DFT results

one Mn atom filling a monovacancy 4.4 Å beneath the W(110) surface was studied in rev-vdW-DF2 (remark: this method missed its lab check on pure metals), where its substitution energy relative to an isolated Mn atom and bulk W equals -3.30 eV.

Within BEEF-vdW on rescaled rev-vdW-DF2 geometries, one In atom filling a monovacancy 2.2 Å beneath the Ta(110) surface (remark: the same calculation in rev-vdW-DF2 missed its lab check on pure metals) is found to have a ΔE for host + InH3(g) → host with In in place of one Ta + 3/2 H2(g) + Ta(s) of -1.12 eV and a segregation energy relative to the equivalent site 4.6 Å below the surface (negative if this site is favored) of 0.53 eV.

Within rev-vdW-DF2, stepped Mo(321) with one Mo atom at a depth of 4.0 Å replaced by Ge (remark: this method missed its lab check on pure metals) is found to have a reaction energy ΔE for host + Ge(s) → Ge-substituted host + Mo(s) of 0.13 eV.

P in place of one Co atom 0.2 Å below the Al/Co-terminated CoAl(110) surface (P relaxes off the site) was studied in BEEF-vdW on rescaled rev-vdW-DF2 geometries (remark: the same calculation in rev-vdW-DF2 missed its lab check on pure metals), where its substitutional formation energy E_f (μ_P from gaseous PH3 minus 3/2 H2, μ_Co from ferromagnetic solid Co) equals -0.13 eV and its segregation energy relative to the equivalent site 4.1 Å below the surface (negative if this site is favored) equals -2.38 eV.

Within r2SCAN meta-GGA, amorphous Ta2N with one Ta atom replaced by Ag (mean over sites) (remark: not checked against measurements; a learned potential made the glass) is found to have a substitutional formation energy referenced to bulk Ag and bulk Ta of 2.52 eV.

the Si-terminated TaSi2(10-12) slab with one Cu atom substituted for Si in its uppermost atomic plane was studied in BEEF-vdW on rescaled rev-vdW-DF2 geometries (remark: the same calculation in rev-vdW-DF2 missed its lab check on pure metals; metastable, as a structure with a displaced host atom lies lower), where its reaction energy ΔE for host + Cu(s) → Cu-substituted host + Si(s) equals 1.58 eV and its segregation energy relative to the equivalent site 4.2 Å below the surface (negative if this site is favored) equals 0.25 eV.

one P atom filling a monovacancy 0.7 Å beneath the Ru(10-10) surface (P relaxes off the site) was studied in BEEF-vdW on rescaled rev-vdW-DF2 geometries (remark: the same calculation in rev-vdW-DF2 missed its lab check on pure metals), where its ΔE for host + PH3(g) → host with P in place of one Ru + 3/2 H2(g) + Ru(s) equals -1.29 eV and its segregation energy relative to the equivalent site 4.6 Å below the surface (negative if this site is favored) equals -1.70 eV.

Within rev-vdW-DF2, Ga in place of one Ni atom 4.0 Å below the ferromagnetic Ni(111) surface (remark: this method missed its lab check on pure metals) is found to have a substitutional formation energy E_f (μ_Ga from gaseous GaH3 minus 3/2 H2, μ_Ni from ferromagnetic solid Ni) of -2.46 eV.